{"formula": "first transition state for cleavage of the Si–O bond in the SiO2 cluster model Si(OH)F2-OSiH3 by OH⁻ in aqueous solution", "case": "3 further explicit waters, etchant at 1 mol/L, associative path; at this point: Si-O forms and 2 H transfers", "xc": "ωB97M-V/SMD//B3LYP-D4", "Si-O Wiberg bond order (bond to the leaving group)": 0.72, "intrinsic atomic orbital (IAO) charge on the Si center [e]": 1.99, "charge of the departing O atom in the intrinsic atomic orbital basis [e]": -1.02, "Wiberg bond index (WBI) for the incipient Si–O bond": 0.25}
{"formula": "Σ17(223)[1-10] STGB in fcc Ag", "xc": "PBEsol + Landauer transport", "remark": "the same calculation in r2SCAN missed its lab check; a lower structure may exist", "area-normalized resistance [fΩ m²]": 0.180, "⟨R⟩, average electron reflection probability [%]": 13.4, "G/A (Landauer) [×10¹⁵ S/m²]": 0.7444}
{"formula": "defect-free O site near the all-amorphous interface of HfO2 on InGa3Zn2O8", "case": "2.5 Å into the amorphous InGa3Zn2O8 from interface 1, total charge +1, reaction: O-H → H on another O, sought towards the channel's middle", "xc": "HISS + transition-state theory with a kT/h prefactor", "remark": "one path at one site in one model; not checked against measurements", "log10 kf (kf in s⁻¹, ZPE-corrected) at 125 °C": 8.0, "log10 kf (kf in s⁻¹, ZPE-corrected) at 400 °C": 10.3, "log10 kr (s⁻¹, ZPE-corrected, T = 125 °C)": -3.1, "log10 kr (s⁻¹, ZPE-corrected, T = 400 °C)": 3.7}
{"formula": "pristine W(110)", "case": "(cyclopentadienyl)tris(dimethylamido)hafnium adsorbed on a full inhibitor layer of aniline (bound by aniline → C6H6N* + ½ H2; 2.0 per nm²), 1.48 nm² cell", "xc": "r2SCAN+rVV10", "remark": "not checked against measurements; its electronic state is in doubt", "molecular ΔE_ads (negative for binding) [eV]": -1.12}
{"formula": "reaction AlH2(Cp)* → AlH2* + (Cp)* on Al/Ir-terminated IrAl(110)", "xc": "RPBE//rev-vdW-DF2", "remark": "the barrier may be far too high, as the path may not begin at the reactant's lowest pose", "transition-state energy relative to the gas-phase reactant [eV]": -0.90}
{"formula": "the 180° domain wall on (010) in polar orthorhombic (Pca21) ZrO2", "case": "with the tetragonal pattern kept and the polar layers shifted by half a cell, strained across the polar axis by 0% along a and -1.5% along b", "xc": "HSE06 on r2SCAN+rVV10 geometries", "remark": "not checked against measurements", "domain wall formation energy per unit area [mJ/m²]": 272.7, "Em of the whole wall for one step, with O retained in its cation tetrahedron [mJ/m²]": 60.6}
{"formula": "exchange reaction SiHCl3(g) + Al(CH3)3(g) → SiCl3CH3(g) + AlH(CH3)2(g)", "xc": "transition-state theory with Eckart tunneling on r2SCAN-D4//ωB97X-D3(BJ)", "remark": "not checked against measurements", "common logarithm of the high-pressure limiting rate coefficient in cm³ molecule⁻¹ s⁻¹ at 100 °C": -25.7, "common logarithm of the high-pressure limiting rate coefficient in cm³ molecule⁻¹ s⁻¹ at 200 °C": -23.5, "common logarithm of the high-pressure limiting rate coefficient in cm³ molecule⁻¹ s⁻¹ at 300 °C": -22.0, "common logarithm of the high-pressure limiting rate coefficient in cm³ molecule⁻¹ s⁻¹ at 400 °C": -21.0}
{"formula": "interstitial oxygen at the 48.9° (1 -4 0)/(-10 -2 7) asymmetric Σ51 grain boundary in bcc Mo", "case": "site ranked 36 of 121 from the most stable by a learned potential, 0.81 solute atoms per nm²", "xc": "DFT (PBEsol)", "remark": "not checked against measurements", "segregation energy E_seg, referenced to the lowest-energy site in bulk Mo (negative means segregation is favorable) [eV]": -2.00}
{"formula": "pristine (100) surface of TiN", "case": "bis(ethylbenzene)molybdenum adsorbed on a full inhibitor layer of pyridine (bound by pyridine → C5H4N* + ½ H2; 4.5 per nm²), less one molecule per cell,, 1.78 nm² cell, gas at 10 Pa", "xc": "transition-state theory on r2SCAN+rVV10", "remark": "not checked against measurements; a structure isn't fully relaxed; with estimated vibrations", "log10 of the equilibrium fractional coverage of the molecular (non-dissociated) precursor state at 250 °C, ignoring its reactions": -9.0}
{"formula": "diamond cubic silicon", "case": "Cl(Si) defect, charge +1", "xc": "r2SCAN + T-matrix", "remark": "not checked against measurements; rough, as its electronic state depends on the k-points; rough, as an atom is too loosely held to be harmonic; its structure depends on the supercell's size", "phonon frequency at the scattering resonance [THz]": 2.0}
{"formula": "2H-WS2", "sg": "P63/mmc", "case": "Br on S's site", "xc": "r2SCAN+rVV10 with HSE06 band edges", "remark": "this method missed its lab check on levels", "zero-phonon transition energy for hole capture by the q = 0 defect [eV]": 1.15, "reorganisation energy λ for hole capture by a centre of charge 0 [eV]": 0.18, "average phonon energy for hole capture in charge state 0 [meV]": 21, "lower bound on the Huang–Rhys factor S for hole capture in charge state 0": 8.5, "classical activation energy for non-radiative capture of a hole by the defect with charge 0 [eV]": 1.32, "emission bandwidth at 300 K for hole capture by a center of charge 0 [eV]": 0.23}
{"formula": "C dangling bond back-bonded to three Si atoms near the interface of SiO2 on the polar (0001) and (000-1) faces of 4H-SiC", "case": "0.8 Å into the 4H-SiC from interface 2, the C face, (000-1), of 4H-SiC against SiO2, total charge -1, reaction: C-H + H in a bond of the channel → bare C + H2", "xc": "HSE06 hybrid DFT", "remark": "one path at one site in one model; this method missed its lab check", "barrier for the forward reaction [eV]": 1.15, "ETS − EFS [eV]": 0.90, "ΔE_rxn [eV]": 0.24}
{"formula": "a free-standing (011) film of 8 cation layers cut from polar orthorhombic (Pca21) HfO2", "case": "polar axis c, with 3 HF taken up on each face per 37 Å² cell", "xc": "r2SCAN+rVV10", "remark": "not checked against measurements; includes the effect of the field from its faces' net charge", "surface excess stress per side of the slab, parallel to the 5.22 Å cell axis (negative if compressive) [N/m]": -1.37, "excess in-plane normal force per unit width per face perpendicular to the 5.22 Å cell edge (positive in tension) [N/m]": -2.63, "magnitude of the excess stress σxy per face (x along the 5.22 Å cell edge) [N/m]": 0.42}
{"formula": "Σ51 (117)/[1-10] symmetric tilt boundary of FCC Au", "xc": "DFT (PBEsol)", "remark": "not checked against measurements", "work of separation (W_sep) [J/m²]": 1.96}
{"formula": "dissociation of gaseous NbF2⁺ into NbF and F⁺", "xc": "ωB97M-V//ωB97X-D3(BJ)", "remark": "not checked against measurements", "energy change on dissociation at 0 K [eV]": 16.09}
{"formula": "HfO2-on-SiO2 dielectric stack on the (110) surface of silicon", "case": "Si atom (bonded to 4 Si at 2.35 to 2.38 Å; 2.6 Å into the Si from the Si/SiO2 interface at the channel's lower face) in a stack", "xc": "HSE06 hybrid DFT", "remark": "one small model of the interface", "ground-state IAO charge of Si [e]": -0.06}
{"formula": "indium zinc oxide (amorphous, 1 In per 1 Zn)", "case": "12 O atoms (those within 4 Å of the defect) at an O vacancy (charge +2; the missing O was bonded to 1 In and 3 Zn; nearest metals Zn at 2.3 Å, Zn at 2.3 Å, Zn at 2.5 Å, In at 2.5 Å and Zn at 3.0 Å)", "xc": "r2SCAN meta-GGA", "remark": "not checked against measurements; a learned potential made the glass; without the cell's charged background, about 0.2 eV higher per unit of positive charge", "average defect-induced change in the initial-state O 1s binding energy of the same atoms [eV]": 0.42}
{"formula": "aqueous conversion of [Co(NH3)2(OH)(H2O)3]⁺ (octahedral, quartet) to [Co(NH3)2(OH)(H2O)2]⁺ (trigonal bipyramidal, quartet)", "case": "balanced by liquid water", "xc": "r2SCAN-D4/SMD//B3LYP-D4 with no outer waters", "remark": "not checked against measurements", "standard Gibbs free energy change at 25 °C [kJ/mol]": -8.3}
{"formula": "gas-phase reaction AlMe2(NEt2) → AlMe2 + NEt2", "xc": "CCSD(T)//PBE0-D3(BJ)", "remark": "not checked against measurements", "bond strength as the dissociation enthalpy at T = 298 K [kJ/mol]": 398.8}
{"formula": "tetragonal P42/nmc phase of ZrO2 with La (6.25% of cation sites) and Al (6.25% of cation sites), charge-balanced by vacancies on 3.12% of the O sublattice", "case": "stress-free, one quasi-random Zr28La2Al2O62 cell", "xc": "r2SCAN+rVV10", "remark": "the tetragonal cell is distorted, and is tetragonal only on average", "effective coordination of La atoms": 7.5, "mean La bond length [Å]": 2.464, "effective coordination of Zr atoms": 6.6, "mean Zr bond length [Å]": 2.144, "effective coordination of Al atoms": 4.0, "mean Al bond length [Å]": 1.800}
{"formula": "titanium (Ti)", "sg": "P6_3/mmc", "case": "C hopping between interstitial positions, in the slowest direction, along [001]", "xc": "r2SCAN + harmonic transition-state theory", "remark": "this method missed its lab check on diffusivities", "log10 diffusivity (m²/s, T = 100 °C)": -34.5, "log10 diffusivity (m²/s, T = 400 °C)": -21.8, "log10 diffusivity (m²/s, T = 800 °C)": -15.8, "diffusion activation energy Q (from the slope of the Arrhenius plot at 400 °C) [eV]": 2.12, "log₁₀[D₀/(m² s⁻¹)] at 400 °C": -5.8}
{"formula": "scandium trialuminide (Al3Sc)", "sg": "Pm-3m", "case": "free-standing [111] nanowire (d = 1.31 nm), 56 atoms per repeat, as Al42Sc14, 300 K, current along the wire, by projection on atomic spheres", "xc": "r2SCAN meta-GGA", "ballistic conductance projected onto the under-coordinated atoms, normalised to the total [%]": 76.0}
{"formula": "amorphous oxide with a metal composition of In:Ga:Zn = 5:1:6", "case": "O atom (bonded to 1 In and 2 Zn; 3.03 Å from the defect) at an O vacancy (charge +2; the missing O was bonded to 3 In and 1 Zn; nearest metals In at 2.4 Å, In at 2.5 Å, Zn at 2.7 Å, In at 2.9 Å and Zn at 3.1 Å)", "xc": "HSE06 on r2SCAN geometries", "remark": "such values missed their lab check; a learned potential made the glass; the sign means little, as η is near 1", "¹⁷O QCC (C_Q) [MHz]": -3.86}
{"formula": "all-amorphous SiO2-on-InGaZnO4 stack", "case": "O atom (bonded to 1 Sn at 1.92 Å and 2 In at 2.15 to 2.18 Å; bonded to the added Sn; 1.1 Å into the amorphous InGaZnO4 from the interface) at Sn on Ga's site with added H (charge +2; 3.1 Å into the amorphous InGaZnO4 from the interface) in a stack", "xc": "HSE06 hybrid DFT", "remark": "one small model of the interface", "ground-state IAO charge of O [e]": -0.86}
{"formula": "substitutional defect N_Te in an unsupported 2H-MoTe2 sheet one monolayer thick", "xc": "r2SCAN+rVV10 + spin-orbit coupling", "remark": "such values missed their lab check", "(0/1+) donor level above the valence band [eV]": -0.22, "(0/1+) donor level below the conduction band [eV]": 1.26, "(+1/0) charge transition level relative to the vacuum level [eV]": -5.17, "(1−/0) acceptor level above the valence band [eV]": 0.49, "(1−/0) acceptor level below the conduction band [eV]": 0.54, "(0/-1) charge transition level relative to the vacuum level [eV]": -4.45}
{"formula": "the gas-phase oxidative addition RhCl(CO) + CH4 → RhH(CH3)Cl(CO)", "xc": "ωB97X-D3(BJ)", "distance in the product between the formerly bonded C and H atoms [Å]": 2.50, "MBO(C···H) for the cleaved bond in the product": 0.04, "length of the newly formed Rh–C bond in the product [Å]": 2.01, "Mayer bond order of the new Rh-C bond in the product": 1.08, "length of the newly formed Rh–H bond in the product [Å]": 1.50, "Mayer bond order of the new Rh-H bond in the product": 0.96}
{"formula": "amorphous InGaZnO4 of low density (4.75 g/cm³)", "case": "O atom (bonded to 2 Ga and 1 Zn; 2.74 Å from the defect) at interstitial H (charge -1; as a hydroxyl; nearest metals Zn at 2.5 Å, In at 2.8 Å, Ga at 2.9 Å, In at 2.9 Å and Ga at 3.5 Å)", "xc": "HSE06 on r2SCAN geometries", "remark": "such values missed their lab check; a learned potential made the glass; it may ionize in a larger cell; metals trap two of the electrons, and in HSE06 such forms are almost never as stable as charge +1; includes a lasting rearrangement of the glass", "¹⁷O QCC (C_Q) [MHz]": 5.59}
{"formula": "substitutional Ni on the Al site at the Σ5(210)[001] symmetric tilt grain boundary of CsCl-type NiAl", "case": "5.45 solute atoms per nm²", "xc": "r2SCAN + Landauer transport", "remark": "this method missed its lab check on pure metals' clean boundaries; may not be converged", "solute-induced increase in specific grain boundary resistance [fΩ m²]": 0.261, "area-normalized resistance [fΩ m²]": 1.08, "⟨R⟩, average electron reflection probability [%]": 52.3, "G/A (Landauer) [×10¹⁵ S/m²]": 0.4852}
{"formula": "OH on Se's site in free-standing monolayer 1T-HfSe2", "xc": "dielectric-dependent range-separated hybrid r2SCAN", "remark": "depends on the cell's size; one charge is never the lowest in HSE06 (negative U); such values missed their lab check", "(1−/0) acceptor level above the valence band [eV]": 1.27, "(1−/0) acceptor level below the conduction band [eV]": 0.78, "(0/-1) charge transition level relative to the vacuum level [eV]": -5.22}
{"formula": "gaseous TiCl2(NEtMe)⁻", "case": "triplet, anion of: dichloro(ethylmethylamido)titanium", "xc": "ωB97X-D3(BJ)", "Ti–Cl distance (center to ligand) [Å]": 2.370, "interatomic distance d(Ti-N) [Å]": 1.987, "∠Cl–Ti–Cl [deg]": 130, "Cl–Ti–N angle [deg]": 115}
{"formula": "pristine Cu(111)", "case": "reaction [C4H9S]* + Hf(OtBu)4 → OtBu* + [C4H9S]Hf(OtBu)3* (Hf(OtBu)4 = tetrakis(tert-butoxo)hafnium) at a full inhibitor layer of butanethiol (bound by BuSH → C4H9S* + ½ H2; 6.1 per nm²), less one molecule per cell,, 1.48 nm² cell", "xc": "optB88-vdW//r2SCAN+rVV10", "remark": "not checked against measurements; a product has no bond to the surface, and might desorb; a surface atom is drawn up, over an unknown barrier", "reaction energy before product desorption, relative to the separated reactants [eV]": 1.07}
{"formula": "the reaction 3 Rh(C2H4)2Cp(g) + 8 SiH3Cl(g) → Rh3Si4(s) + 3 CpH(g) + 4 SiCl2(g) + 6 C2H4(g) + 21/2 H2(g)", "xc": "RPBE//rev-vdW-DF2", "remark": "this method missed its lab check, putting depositions too far uphill", "ΔE_rxn (electronic) [eV]": 0.29, "Gibbs reaction energy at 200 °C, all gases at 1 bar each [eV]": -8.24, "Gibbs reaction energy at 300 °C, all gases at 1 bar each [eV]": -9.87, "Gibbs reaction energy at 400 °C, all gases at 1 bar each [eV]": -11.50}